Simulation summary

Within r2SCAN meta-GGA, a neutral indium monovacancy (site 5 of 6) in GaIn6Se3Te4 (#8) (42 atoms per supercell) is found to have a N(E) within ~0.4 eV of E_F of 0.336 states/eV per atom.
Ge2SiTi5 (#69) was studied in DFT-LDA, where its N(E) within ~0.4 eV of E_F equals 1.087 states/eV per atom.
A neutral Al vacancy in ZrRhAl2 (P4/mmm) (32-atom cell) was studied in HSE06 hybrid DFT, where its N(E) within ~0.4 eV of E_F equals 0.473 states/eV per atom.
Within r2SCAN meta-GGA, a scandium-for-hafnium substitution (site 1 of 2) in C4Hf3Zr (#123) (sublattice concentration 1/12) is found to have a N(E) within ~0.4 eV of E_F of 0.153 states/eV per atom.
AlGa3Ir2Mn4Pt2Rh4 (#42) was studied in r2SCAN meta-GGA, where its N(E) within ~0.4 eV of E_F equals 0.220 states/eV per atom, its spin polarization around the Fermi energy equals 48.07 % and its highest spin moment of any atom equals 3.871 μ_B.
BNi6Sc2 (#225) was studied in DFT-LDA (remark: doubtful: the average over energy may be far from the value at the Fermi level itself, and can even change the other way), where its N(E) within ~0.4 eV of E_F equals 0.477 states/eV per atom.
Sc3In (Pm-3m) was studied in WC, where its N(E) within ~0.4 eV of E_F equals 1.423 states/eV per atom.
Si4Ti3Zr2 (#14) was studied in r2SCAN+SOC, where its N(E) within ~0.4 eV of E_F equals 0.583 states/eV per atom.
Within r2SCAN meta-GGA, a neutral silicon monovacancy (next to 6 Ru and 3 Zr) in RuSiZr (#9) (36 atoms per supercell) (remark: doubtful: the average over energy may be far from the value at the Fermi level itself, and can even change the other way) is found to have a N(E) within ~0.4 eV of E_F of 0.395 states/eV per atom.
Sb substituting for Sn (site 3 of 3) in Mg6Sn5Bi (C2/m) (1 in 10) was studied in BEEF-vdW, where its N(E) within ~0.4 eV of E_F equals 0.443 states/eV per atom.
Within HSE06 hybrid DFT, an antimony-for-arsenic substitution (8-fold site) in tungsten diarsenide (WAs2) (#12) (sublattice concentration 1/24) is found to have a N(E) within ~0.4 eV of E_F of 0.292 states/eV per atom.
Within r2SCAN+SOC, PtRh2Ru (#119) is found to have a N(E) within ~0.4 eV of E_F of 1.190 states/eV per atom.
CaCrMoO6 (#8) was studied in BLYP, where its N(E) within ~0.4 eV of E_F equals 0.315 states/eV per atom, its spin polarization around the Fermi energy equals 73.52 % and its highest spin moment of any atom equals 1.473 μ_B.
A cadmium-for-gallium substitution (site 7 of 7) in Ga11Ti5 (#99) (4.55% Cd-doped) was studied in r2SCAN meta-GGA, where its N(E) within ~0.4 eV of E_F equals 0.377 states/eV per atom.
A zirconium-for-niobium substitution in NbSnTi2 (#131) (sublattice concentration 1/8) was studied in r2SCAN meta-GGA, where its N(E) within ~0.4 eV of E_F equals 1.308 states/eV per atom.
Within DFT (PBEsol), B2Fe6Ge (#71) is found to have a N(E) within ~0.4 eV of E_F of 0.926 states/eV per atom, a spin polarization around the Fermi energy of -29.27 % and a highest spin moment of any atom of 1.935 μ_B.
Within mTASK, a neutral arsenic monovacancy in As2CaNi2Y (#164) (24 atoms per supercell) is found to have a N(E) within ~0.4 eV of E_F of 0.467 states/eV per atom.
A neutral H interstitial in Pd4GeSe8 (R-3m) (26-atom cell) was studied in HSE06 hybrid DFT, where its N(E) within ~0.4 eV of E_F equals 0.314 states/eV per atom.
A neutral native cesium interstitial in AsBiCd2Cs2 (#99) (24 atoms per supercell) was studied in HSEsol, where its N(E) within ~0.4 eV of E_F equals 0.151 states/eV per atom.
Within HISS+SOC, Co4Ge3Hf2Si (#38) is found to have a N(E) within ~0.4 eV of E_F of 0.286 states/eV per atom.
A neutral Y interstitial in Y3RhSi3 (P-1) (28-atom cell) was studied in r2SCAN+SOC, where its N(E) within ~0.4 eV of E_F equals 0.488 states/eV per atom.
AuTi2V (#123) was studied in HISS, where its N(E) within ~0.4 eV of E_F equals 0.745 states/eV per atom.
Ta2W2Mo3P7 (P3m1) was studied in HISS, where its N(E) within ~0.4 eV of E_F equals 0.255 states/eV per atom.
C5PtTi7 (#8) (dopants close together) was studied in HSE03, where its N(E) within ~0.4 eV of E_F equals 0.407 states/eV per atom.
NaTi7Al4N4 (Aem2) (far pair) was studied in HISS, where its N(E) within ~0.4 eV of E_F equals 0.267 states/eV per atom.
SnPt23Al8 (P4/mmm) was studied in r2SCAN+SOC, where its N(E) within ~0.4 eV of E_F equals 0.413 states/eV per atom.
Within HSE06 hybrid DFT, a neutral fluorine monovacancy (site 1 of 2) in F5Nb2 (#229) (42 atoms per supercell) (remark: doubtful: the average over energy may be far from the value at the Fermi level itself, and can even change the other way) is found to have a N(E) within ~0.4 eV of E_F of 0.121 states/eV per atom.
Within r2SCAN+rVV10, a tantalum-for-nickel substitution in dinickel boride (Ni2B) (#140) (sublattice concentration 1/16) is found to have a N(E) within ~0.4 eV of E_F of 0.497 states/eV per atom.
Al substituting for Pt in orthorhombic PtSi (Pnma) (1 in 16) was studied in r2SCAN+rVV10 (remark: doubtful), where its N(E) within ~0.4 eV of E_F equals 0.239 states/eV per atom.
A neutral iridium monovacancy in IrLaSr (#156) (27 atoms per supercell) was studied in r2SCAN meta-GGA, where its N(E) within ~0.4 eV of E_F equals 0.595 states/eV per atom.
Within r2SCAN+SOC, Ge8Si5Sn3 (#160) is found to have a N(E) within ~0.4 eV of E_F of 0.052 states/eV per atom.
SiSn (#8) was studied in DFT (PBEsol), where its N(E) within ~0.4 eV of E_F equals 0.111 states/eV per atom.